Computed values

| Formula | Symmetry | System | Theory | Remark | Result |
|---|---|---|---|---|---|
| amorphous SiO$_2$ with a surface OH density of 4.1 nm⁻² | - | adsorbed product of the step O-H* + HfCl4 → O-HfCl3* + HCl, coverage 0.69 per nm² | r²SCAN on r²SCAN+rVV10 geometries | one small patch, and a learned potential made the glass; the surface is metastable, as it has a lower form; the product may have lower forms | shift of the vacuum level by the adsorbate (relative to the adsorbate-free surface) 0.57 eV |
| amorphous In-Ga-Zn-O (In:Ga:Zn = 5:1:6) | - | In atom (neighbours O at 2.04, 2.08, 2.17, 2.17 and 2.27 Å; nearest metal Zn at 3.06 Å), defect-free, quenched sample 1 | HSE06 ΔSCF on r²SCAN geometries | not checked against measurements; a learned potential made the glass | core-level In 3d binding-energy shift (relative to its element's mean in the defect-free film) -0.02 eV |
| dissociation of adsorbed TaI into adsorbed Ta and I on Al-terminated Al$_3$Ta(110) | - | - | harmonic transition-state theory on RPBE//rev-vdW-DF2 | - | log10 of the forward rate constant in s⁻¹ (200 °C) 3.6; log10 of the forward rate constant in s⁻¹ (300 °C) 5.1; log10 of the forward rate constant in s⁻¹ (400 °C) 6.2; log10 of the backward rate constant in s⁻¹ (300 °C, per site at unit coverages) 10.6 |
| Si(100)-(2×1), with one OH and one H on each dimer, and every OH on the same side of the row | - | Hf atom (in Cl2Hf; bonded to 2 Cl, and to 2 O of the surface) of the adsorbed product of the step O-H* + O-HfCl3* → (O)2HfCl2* + HCl (earlier: HfCl4 binds at O-H and loses Cl as HCl), coverage 0.85 per nm² | r²SCAN on r²SCAN+rVV10 geometries | the product may have lower forms | Bader charge of Hf (ground state) 2.44 e |
| 4H-SiC(000$\bar{1}$), otherwise H-terminated | - | reaction C2H2(g) → C2H2* (addition to dangling bonds; one C atom bonds to the bare site) at a bare C atom, a neighbouring C bears H, 0.98 nm² cell | HSE06-D3(BJ)//r²SCAN+rVV10 with a CCSD(T) cluster correction | r2SCAN+rVV10 missed its lab check on barriers | activation barrier (from the adsorbed state) 0.28 eV; transition-state energy (relative to the separated reactants) 0.03 eV; reverse barrier 1.26 eV |
| reaction Ru(chd)* + O* → Ru* + cyclo[CH(O)CH2CH2CHCHCH]* on Ru(10-15) | - | chd: 1,3-cyclohexadiene | rev-vdW-DF2 | this method puts whole depositions too far uphill | reaction energy (each species adsorbed separately) 1.35 eV |
| gas-phase reaction Pt(CO)3(PMe3) → Pt(CO)3 + PMe3 | - | - | a collision-limit estimate on CCSD(T)//PBE0-D3(BJ) | not checked against measurements | log10 of an upper bound on the high-pressure rate constant in s⁻¹ (200 °C) 6.6; log10 of an upper bound on the high-pressure rate constant in s⁻¹ (300 °C) 8.7; log10 of an upper bound on the high-pressure rate constant in s⁻¹ (400 °C) 10.2 |
| In-substituted wurtzite AlN (8.33% of all cation sites) with substitution limited to every second c-plane cation layer | - | stress-free, Al44In4N48 cell, uniform polarization reversal through the layered hexagonal structure | PBEsol | not checked against measurements | switching barrier 247.5 meV per formula unit; energy of the reversed state relative to the start, with the dopants left in place 0.0 meV per formula unit; spontaneous polarization (half the charge switched along c) 132.0 μC/cm² |
| low-density non-crystalline InGaZnO$_4$ (mass density 5.53 g/cm³) | - | O atom (bonded to 1 Ga and 3 Zn; 2.74 Å from the defect) at interstitial H (charge -1; as H on metal; nearest metals Zn at 1.7 Å, In at 1.9 Å, Ga at 3.1 Å, Ga at 3.4 Å and Zn at 3.4 Å) | r2SCAN | such values missed their lab check; a learned potential made the glass; usually not the lowest form at this charge | quadrupole coupling C_Q of ¹⁷O -2.31 MHz; field-gradient asymmetry η 0.51 |
| reaction RhCl(CO)$_2$* + B* → Rh(CO)$_2$* + BCl* on the Rh(211) surface | - | - | harmonic transition-state theory on rev-vdW-DF2 | this method missed its lab check on barriers; a lower path, on which other bonds change too, may exist; the barrier may be too low, as DFT didn't follow the whole path | log10 of the forward rate constant in s⁻¹ (200 °C, per site at unit coverages) -0.3; log10 of the forward rate constant in s⁻¹ (300 °C, per site at unit coverages) 2.0; log10 of the forward rate constant in s⁻¹ (400 °C, per site at unit coverages) 3.6; log10 of the backward rate constant in s⁻¹ (300 °C, per site at unit coverages) 2.5 |
| an isolated pair of neutral S and Nb atoms | - | lowest electronic state found | scalar-relativistic r²SCAN | - | highest occupied orbital energy (1.8 Å apart) -3.95 eV; highest occupied orbital energy (2 Å apart) -4.32 eV |
| orthorhombic nickel monosilicide | #62 | MnP-type structure, axes b < a < c, in compression along [100], other stresses relaxed | r2SCAN | - | distance between the Ni-Ni neighbours that the load stretches most (at 0% compressive strain) 2.686 Å; distance between the Ni-Ni neighbours that the load stretches most (at 0.8% compressive strain) 2.693 Å; distance between the Ni-Ni neighbours that the load stretches most (at 2% compressive strain) 2.704 Å; distance between the Ni-Ni neighbours that the load stretches most (at 4% compressive strain) 2.728 Å; distance between the Ni-Ni neighbours that the load stretches most (at 6% compressive strain) 2.751 Å; distance between the Ni-Ni neighbours that the load stretches most (at 8% compressive strain) 2.774 Å |
| ZrSiO4 | I41/amd | Cl migration by the vacancy mechanism, path: the lowest for long-range travel, on O's site, paired with a vacancy of O, charge +3 | r2SCAN | not checked against measurements | migration barrier 3.36 eV; migration volume (positive if pressure raises the barrier) 3.4 Å³; slope of the migration barrier with tensile biaxial strain in the (001) plane -17 meV/%; slope of the migration barrier with tensile strain under uniaxial stress along [100] (minimum over orientations) -147 meV/%; slope of the migration barrier with tensile strain under uniaxial stress along [100] (maximum over orientations) 131 meV/% |
| one Ga atom on free-standing monolayer h-BN with a single N vacancy | - | - | r²SCAN+rVV10 | this method missed its lab check | binding energy (at its deepest site, against the free atom, positive if bound) 2.09 eV; energy relative to the free atom (at the transition state for passing through) 1.30 eV; energy relative to bulk Ga (at its deepest site) 0.94 eV; energy relative to bulk Ga (at the transition state for passing through) 4.33 eV; energy relative to an adatom on the pristine sheet (at its deepest site) -1.77 eV; energy relative to an adatom on the pristine sheet (at the transition state for passing through) 1.63 eV |
| clean In$_2$O$_3$(111) (bixbyite, space group Ia-3) | - | Cl atom (in Cl3Hf; bonded to Hf; Cl-Hf 2.37 Å) of the adsorbed product of the step HfCl4 → HfCl3* + Cl*, coverage 0.56 per nm² | HSE06 ΔSCF on r²SCAN+rVV10 geometries | not checked against measurements; the product may have lower forms | core-level Cl 2p3/2 binding-energy shift (relative to Cl bonded to Hf in gaseous HfCl4) -3.10 eV |
| unpassivated clean GaSb(110) surface | - | reaction In (adatom) + Ga (top layer) → In (top layer) + Ga (adatom) (an adatom's exchange into the top layer), 1.58 nm² cell | HSE06-D3(BJ)//r²SCAN+rVV10 | not checked against measurements | activation barrier 1.09 eV; reverse barrier 0.79 eV |
| surface reaction CH$_3$NH$_2$* → CH$_3$* + NH$_2$* on the Si termination of HfSi(210) indexed with b < c < a | - | - | harmonic transition-state theory on r²SCAN+rVV10//rev-vdW-DF2 | the same calculation in rev-vdW-DF2 missed its lab check on barriers | log10 of the forward rate constant in s⁻¹ (200 °C) -10.2; log10 of the forward rate constant in s⁻¹ (300 °C) -6.2; log10 of the forward rate constant in s⁻¹ (400 °C) -3.4; log10 of the backward rate constant in s⁻¹ (300 °C, per site at unit coverages) -5.6; log10 of the reaction probability per collision from the gas (300 °C) -9.2 |
| Mo(110) surface with a 1/2 ML (2×1) oxygen overlayer in threefold sites | - | Cl atom (in Cl3Hf; bonded to Hf, and to Mo of the surface) of the adsorbed product of the step HfCl4 → HfCl3* + Cl*, coverage 0.89 per nm² | PBEsol ΔSCF on r²SCAN+rVV10 geometries | its lab check passed, but had no case like this; the product may have lower forms | core-level Cl 2p3/2 binding energy (from the Fermi level, calibrated to one measured line) 199.17 eV |
| bare tungsten(110) | - | reaction Hf(NMe2)4 → Hf(NMe2)3* + NMe2* (Hf(NMe2)4 = tetrakis(dimethylamido)hafnium) at a full inhibitor layer of benzenethiol (bound by PhSH → C6H5* + S* + ½ H2; 2.0 per nm²), 1.48 nm² cell, gas at 10 Pa | transition-state theory on r²SCAN+rVV10 | not checked against measurements; the inhibitors move aside, over an unknown barrier; with estimated vibrations | log10 of the prefactor of the reaction from the adsorbed state in s⁻¹ (250 °C) 8.2; log10 of the rate constant of the reaction from the adsorbed state in s⁻¹ (250 °C) -3.3 |
| the gas-phase dissociative electron attachment e⁻ + TaF3 → TaF2⁻ + F | - | - | r²SCAN-D4//ωB97X-D3(BJ) | not checked against measurements; a ground state's spin is unsure | thermochemical threshold energy at 0 K 5.40 eV |
| clean α-Al$_2$O$_3$(0001) | - | surface Al atom (bonded to 3 O, and to Cl of the adsorbate; 0.2 Å above the adsorbate-free surface's top heavy atom) beside intact adsorbed SiCl4, coverage 0.73 per nm² | PBEsol ΔSCF on r²SCAN+rVV10 geometries | its lab check passed, but had no case like this; its calibration, in a metal, may not carry over; at best metastable, as a reacted form is lower | core-level Al 2p3/2 binding energy (from the vacuum level of the adsorbate-free surface, calibrated to one measured line) 78.66 eV |
| pristine RuAl (110) facet | - | Si atom (in SiH; bonded to H, and to 2 Ru of the surface) of reacted SiH2 (split into SiH (on Ru) and H (on Ru)), coverage 1.00 per nm² | r²SCAN on r²SCAN+rVV10 geometries | other products may be lower | Bader charge of Si (ground state) 1.07 e; Bader charge of Si (with the core hole, counting its charge) -0.08 e; adsorbate's gain of Bader electrons with the core hole (which overstates the charge transfer) 1.80 |
| electron-attachment-induced cleavage of vapor-phase SiH(CF$_3$) into neutral Si(CF$_3$) and the atomic hydrogen anion | - | - | ωB97M-V//ωB97X-D3(BJ) | not checked against measurements | thermochemical threshold energy at 0 K 2.54 eV |
| Si-O cleavage by aqueous HF/H$_3$PO$_4$ in a Si(OSiH$_3$)$_2$F-OSiH$_3$ cluster representing SiO$_2$ | - | 3 further explicit waters, etchant at 1 mol/L, its parts already together, associative path | LC-ωPBE-D3(BJ)/SMD//B3LYP-D4 | this method missed its lab check; the change with temperature is unreliable | log10 of the Eyring rate per bond in s⁻¹ (80 °C, 1 mol/L of preassociated etchant) 1.8; log10 of the Eyring rate per bond in s⁻¹ (160 °C, 1 mol/L of preassociated etchant) 1.7 |